Calculated properties

| formula | symmetry | system | theory | remark | result |
|---|---|---|---|---|---|
| InO3Rh perovskite | - | (100) surface plane, 10.8 Å thick layer | DFT (PBEsol) | - | electron affinity (EA) 4.92 eV |
| Al2CuHf2Ni3 | P3m1 | (11-20) surface plane, 4.1 Å thick layer | DFT-LDA | - | average DOS within approximately ±0.2 eV of the Fermi level 0.812 states/eV per atom |
| Cu3Ga6La2 | P-62m | (10-10) surface plane, 13.1 Å thick layer | HISS | doubtful: it includes the strain energy of another functional's geometry | E_surf 1.17 J/m^2 |
| AlCu5Ni2 | Pbam | neutral missing copper atom (VCu) (site 3 of 3), 32-atom simulation cell | DFT (PBEsol) | - | average DOS within approximately ±0.4 eV of the Fermi level 0.353 states/eV per atom |
| Mo3Nb5 | P4/mmm | (110) surface plane, 4.5 Å thick layer | HSE06 hybrid DFT | - | calculated band gap 0.00 eV |
| F6FeLiTl2 | Fm-3m | - | HSE06 hybrid DFT | - | calculated largest Eg near the Fermi energy 3.739 eV; calculated gap between the highest occupied and lowest unoccupied levels 3.739 eV; highest spin moment of any atom 4.270 μ_B |
| Al4Cu3InNi2 | Cm | - | HISS | - | calculated band gap 0.00 eV |
| Mg5Ag2Zn | Pbam | Li substituting for Zn, 1 in 4 | DFT (PBEsol) | - | substitution energy E_sub -0.04 eV |